Calculated properties

| Formula | Symmetry | Case | Theory | Remark | Result |
|---|---|---|---|---|---|
| a single Ti adatom at a close-packed step of Nb(110) | - | - | RPBE | functionals disagree on its spin; the slab's magnetism may be an artefact | energy change for attachment to the step from the lower terrace, relative to the terrace site -0.957 eV |
| formation of [Cu(SiH2Cl)(acac)Cl] from [Cu(acac)] and SiH2Cl2 by gas-phase oxidative addition | - | acac: acetylacetonate | ωB97M-V//ωB97X-D3(BJ) | this method missed its lab check on transition metals' reaction enthalpies; a species has a lower, rearranged form; a species is a high-lying triplet, not what would really form | enthalpy change from reactants to products at 298 K 148.5 kJ/mol; Gibbs free energy of the products relative to the reactants at 100 °C and 1 bar 198.6 kJ/mol; Gibbs free energy of the products relative to the reactants at 200 °C and 1 bar 213.8 kJ/mol; Gibbs free energy of the products relative to the reactants at 300 °C and 1 bar 229.0 kJ/mol; Gibbs free energy of the products relative to the reactants at 400 °C and 1 bar 244.4 kJ/mol |
| thermal ALD of Ru on Ru(10-15) from Ru(cymene)(chd), then HCOOH | - | doses: 10 Pa for 2 s then 100 Pa for 10 s, with 5 s purges, chd: 1,3-cyclohexadiene, cymene: p-cymene | a mean-field microkinetic model on optB88-vdW//rev-vdW-DF2 (worse than guessing on published processes) | this model missed its lab check; every site acts as a step edge in the model; the precursor already loosens a ligand as it lands; the model has no sink for the precursor's carbon, so any that stays limits growth; unlimited, CVD-like growth from an endless supply of gas | net per-cycle Ru growth at 200 °C 28 atoms/nm² |
| amorphous gallium zinc oxide (1:1 Ga:Zn) with one O replaced by N | - | 4-fold O site, pre-defect distances 1.85/1.89 Å to Ga and 2.12/2.25 Å to Zn | DD-PBE0 | a learned potential made the glass; not checked against measurements, and a related check on crystals missed; a single hole may be bound too weakly; one site in one model | correlation energy U including structural relaxation 0.54 eV |
| β-Ga2O3 | C2/m | F on O's site next to a vacancy of Ga, on the Ga site with 4 O neighbours at a mean 1.84 Å and the O site with 3 Ga neighbours at a mean 1.91 Å, net spin 2 μB at charge 0 and 1 μB at charge -1 | DD-r²SCAN | the carrier changes its orbital on the way; from an extrapolated curve; such barriers missed their lab check, and real ones can be far lower | Eb,n (classical, CC diagram, q = 0 before capture) 0.54 eV |
| α-cristobalite SiO2(101) with 4.9 single silanols per nm² | - | O atom (in C3H9O5Si; bonded to C and Si; accepting an H bond from O; one of 2 alike) of the adsorbed product of the step O-SiMe(OMe)2* + O3 → O-Si(OMe)2(OOOMe)* (earlier: SiMe(OMe)3 binds at O-H and loses OMe as MeOH), coverage 0.61 per nm² | r²SCAN+rVV10 | the product may have lower forms | O-C bond distance 1.44 Å; O-Si bond distance 1.62 Å; hydrogen-bond distance to the H of the donor O–H group 1.73 Å; vertical distance above the highest heavy atom of the adsorbate-free surface 1.2 Å |
| amorphous In-Ga-Zn oxide (In:Ga:Zn = 1:3:2) | - | O atom (bonded to 1 In, 2 Ga and 1 Zn; to 1 In and 2 Ga without the defect; 3.35 Å from the defect) at an O vacancy (charge 0; the missing O was bonded to 1 In and 2 Zn; nearest metals Zn at 1.8 Å, In at 1.8 Å, Zn at 1.8 Å, In at 3.4 Å and In at 3.4 Å) | r2SCAN | such values missed their lab check; a learned potential made the glass | ¹⁷O quadrupole coupling C_Q (eQV_zz/h) -3.30 MHz; quadrupole asymmetry parameter η 0.20 |
| aqueous-phase reaction of OH⁻ with Si(SiH3)2(OH)-SiH3 (Si cluster model) that breaks the Si-Si bond | - | with 4 extra explicit water molecules and 1 M etchant, via an associative route | LC-ωPBE-D3(BJ)/SMD//B3LYP-D4 | this method missed its lab check | free energy of the pre-reaction complex with respect to the isolated reactants at 25 °C -11.4 kJ/mol; free energy of TS1 (Si–O formation with H transfer) relative to the isolated reactants at 25 °C 26.4 kJ/mol; ΔG for forming the first intermediate, an adduct, from the separate reactants at 25 °C 22.0 kJ/mol; ΔG(TS2, Si–Si cleavage) vs. separated reactants at 25 °C 44.6 kJ/mol; ΔG(IM2) relative to isolated reactants (bond cleaved, new group on central atom, T = 25 °C) 22.2 kJ/mol; TS3 free energy referenced to the free reactants (H transfer, 25 °C) 22.6 kJ/mol |
| polar orthorhombic (Pca21) HfO2 with Y on 12.5% of the cation sites, Ti on 6.25% of the cation sites and compensating vacancies on 3.12% of the O sites | - | stress-free, one quasi-random Hf26Y4Ti2O62 cell, uniform polarization reversal with oxygen crossing the cation planes, through Pbcm | LDA | not checked against measurements; the polar phase is strongly distorted | polarization switching barrier 158.0 meV per formula unit; ΔE between final and initial polarization states, E_final − E_initial, with dopants kept on their original sites 37.4 meV per formula unit; spontaneous polarisation along c, taken as half the switched charge 71.0 μC cm⁻² |
| InGaZnO4:Ge (R3m) at a doping concentration of 4.9×10²⁰ cm⁻³ (4% of Zn replaced) | - | Ga and Zn segregated into different layers, q = 0 dopants in a periodic supercell, cell fixed at the host r2SCAN lattice, dopant site 3m | r2SCAN | not checked against measurements | mean nearest-neighbour distance of germanium 1.800 Å; shortest Ge nearest-neighbor distance 1.798 Å; longest Ge nearest-neighbor bond length 1.804 Å; Ge displacement from the substitutional site 0.02 Å; avg. NN bond length of the replaced host atom (undoped) 1.987 Å |
| sapphire (Al2O3) | - | Ca–vacancy defect pair (Ca_Al–V_Al), charge -3, spin 1/2, about C1 symmetry, nucleus: Al with 6 O at 1.83 to 1.97 Å, part of the defect, 3.7 Å from the atom with the most spin | DD-PBE0 on HSE06 geometries | the isotropic part lacks core polarization | isotropic component of the aluminum-27 hyperfine interaction -0.06 MHz; ²⁷Al anisotropic hyperfine constant b (A∥ = a + 2b) 0.34 MHz |
| AlN(0001), with three F for every four top Al atoms | - | Cl atom (bonded to Si) of intact adsorbed SiCl4, coverage 1.00 per nm² | r²SCAN ΔSCF on r²SCAN+rVV10 geometries | not checked against measurements; the slab has an unscreened polarization field; at best metastable, as a reacted form is lower; a bond of the surface opens | Cl 2p3/2 BE shift (reference: Cl attached to Si in SiCl4 vapor) 0.25 eV; initial-state term of ΔEB(Cl 2p3/2) relative to Cl attached to Si in SiCl4 gas 1.28 eV; final-state contribution to the Cl 2p3/2 core-level shift relative to Cl bonded to Si in gas-phase SiCl4 -1.03 eV |
| Ge(100)-(2×1):H with one H per dimer atom | - | etch step (*Ge)2(*GeH)GeBr + H2O(g) → (*Ge)2GeBr(OH) + *GeH2 (H2O breaking the Ge-Ge dimer bond), computational cell spanning 1.28 nm² in the surface plane | HSE06-D3(BJ)//r²SCAN+rVV10 with a ωB97M-V cluster correction | not checked against measurements | reactant adsorption energy (negative if bound) -0.25 eV; E_rxn (product minus isolated reactants) -0.08 eV |
| the gas-phase reaction LaCp2(OiPr) → LaCp2 + OiPr | - | - | a collision-limit estimate on CCSD(T)//PBE0-D3(BJ) | not checked against measurements; a large T1 diagnostic | upper-bound log10 k(p→∞) at 200 °C, with k in s⁻¹ -34.7; upper-bound log10 k(p→∞) at 300 °C, with k in s⁻¹ -25.3; upper-bound log10 k(p→∞) at 400 °C, with k in s⁻¹ -18.6 |
| SiO2 on the polar faces of 4H-SiC | - | C atom (bonded to 4 Si at 1.83 to 2.18 Å; 3.1 Å from the defect's centre; 1.3 Å into the 4H-SiC from the interface at the Si face (0001) of 4H-SiC) at a C vacancy (charge -2; 3.8 Å into the 4H-SiC from the interface at the Si face (0001) of 4H-SiC) in a stack | HSE06 ΔSCF | atoms' shifts narrowly missed their lab check; one small model of the interface | C 1s core-level shift relative to the mean binding energy inside defect-free 4H-SiC -1.28 eV |
| gaseous NiF(iPr-amd) | - | name: (N,N'-diisopropylacetamidinato)fluoronickel | B2GP-PLYP-D3(BJ)//ωB97X-D3(BJ) | not checked against measurements; a ground state's spin is unsure | adiabatic IE 7.65 eV |